Simulation summary

ωB97X-D3(BJ) gives gaseous Ir(OAc)2⁻ (singlet, anion of: bis(acetato)iridium) a Ir-O distance (center to ligand) of 2.130 Å, a smallest O-Ir-O angle of 61 degrees and a largest O-Ir-O angle of 180 degrees.
ωB97X-D3(BJ) gives the protonolysis reaction IrH(CO)4(g) + CH3OH(g) → Ir(CH3O)(CO)4(g) + H2(g) a Ir-O distance (new bond in the first product) of 2.03 Å, a Ir-O Mayer bond order (new bond in the first product) of 0.64, a Hirshfeld charge on the Ir in the first product of 0.10 e, a H-H distance (new bond in the second product) of 0.76 Å and a H-H Mayer bond order (new bond in the second product) of 1.00.
ωB97X-D3(BJ) predicts that gaseous Ir(hfac)(C2H4)2 (name: bis(ethylene)(hexafluoroacetylacetonato)iridium) has a Ir-O distance (center to ligand) of 2.072 Å, a Ir-C distance (center to ligand) of 2.095 Å, a C2H4-Ir-C2H4 angle of 97 degrees, a smallest C2H4-Ir-O angle of 87 degrees, a largest C2H4-Ir-O angle of 177 degrees and a O-Ir-O angle of 90 degrees.
ωB97X-D3(BJ) gives gaseous Ir(hfac)(C2H4)2⁺ (doublet, cation of: bis(ethylene)(hexafluoroacetylacetonato)iridium) a Ir-O distance (center to ligand) of 2.018 Å, a Ir-C distance (center to ligand) of 2.157 Å, a C2H4-Ir-C2H4 angle of 98 degrees, a smallest C2H4-Ir-O angle of 86 degrees, a largest C2H4-Ir-O angle of 176 degrees and a O-Ir-O angle of 90 degrees.
PBE0-D3(BJ) gives gaseous Ir(acac)(cod) (acac: acetylacetonate, cod: 1,5-cyclooctadiene) a Ir-O distance (centre to ligand) of 2.039 Å, a shortest Ir-C distance (centre to ligand) of 2.080 Å, a longest Ir-C distance (centre to ligand) of 2.093 Å, an intrinsic atomic orbital charge on the central Ir of 0.73 e and a Bader charge on the central Ir of 0.78 e.
ωB97X-D3(BJ) predicts that gaseous IrOI2⁻ (triplet, anion of: diiodooxoiridium) has a Ir-O distance of 1.714 Å, a Ir-I distance (center to ligand) of 2.589 Å, a I-Ir-I angle of 150 degrees and a I-Ir-O angle of 105 degrees.
ωB97X-D3(BJ) predicts that gaseous Ir(OH)3 (name: trihydroxoiridium) has a Ir-O distance (center to ligand) of 1.836 Å and a O-Ir-O angle of 120 degrees.
ωB97X-D3(BJ) gives gaseous Ir(O2CH)3 (name: tris(formato)iridium) a Ir-O distance (center to ligand) of 2.075 Å, a smallest O-Ir-O angle of 63 degrees and a largest O-Ir-O angle of 166 degrees.
ωB97X-D3(BJ) gives gaseous Ir(OAc)3⁺ (doublet, cation of: tris(acetato)iridium) a Ir-O distance (center to ligand) of 2.019 Å, a smallest O-Ir-O angle of 64 degrees and a largest O-Ir-O angle of 168 degrees.
ωB97X-D3(BJ) gives the product complex of the gas-phase ligand exchange Ir(acac)(CO)2 + BH3 → IrH(CO)2 + BH2OC(CH3)(CHC(CH3)(O)) (singlet; acac: acetylacetonate) a Ir-O distance (bond that the reaction breaks) of 3.19 Å, a Ir-O Mayer bond order (bond that the reaction breaks) of 0.00, a B-H distance (bond that the reaction breaks) of 4.38 Å, a B-H Mayer bond order (bond that the reaction breaks) of 0.03, a Ir-H distance (bond that the reaction forms) of 1.59 Å and a Ir-H Mayer bond order (bond that the reaction forms) of 0.83.
ωB97X-D3(BJ) gives the transition state of the gas-phase ligand exchange Ir(acac)(CO)2 + Al(C2H5)3 → Ir(C2H5)(CO)2 + Al(C2H5)2(acac) (singlet path; acac: acetylacetonate) a Ir-O distance (breaking bond) of 2.08 Å, a Ir-O Mayer bond order (breaking bond) of 0.50, a Al-C distance (breaking bond) of 2.04 Å, a Al-C Mayer bond order (breaking bond) of 0.80, a Ir-C distance (forming bond) of 2.58 Å and a Ir-C Mayer bond order (forming bond) of 0.21.